We ran r²SCAN on CsF₆InZn (space group P312, #149) and found that its ρ is 4.106 g/cm^3, its average nearest-neighbor distance is 2.154 Å, its lattice constant a is 5.547 Å, its length of lattice vector c is 6.482 Å and its average In-site bond length (6 nearest neighbors) is 2.087 Å.
When LiAgGa2Te4 (space group I-4) is calculated with r²SCAN, the ρ is 5.234 g/cm^3, the average nearest-neighbor distance is 2.670 Å, the lattice constant a is 6.363 Å, the length of lattice vector c is 11.98 Å and the average Te-site bond length (4 nearest neighbors) is 2.704 Å.
When Au₄La₂Nb₃Ta (space group C222, #21) is calculated with r²SCAN, the ρ is 11.57 g/cm^3, the average nearest-neighbor distance is 2.871 Å, the lattice constant a is 5.559 Å, the b is 14.07 Å, the length of lattice vector c is 5.599 Å and the average Au-site bond length (5 nearest neighbors) is 2.871 Å.
When Au₅Co (space group Cmmm, #65) is calculated with r²SCAN (remark: not the ground state), the ρ is 17.24 g/cm^3, the average nearest-neighbor distance is 2.802 Å, the lattice constant a is 3.871 Å, the b is 12.51 Å, the length of lattice vector c is 4.152 Å and the average Co-site bond length (12 nearest neighbors) is 2.847 Å.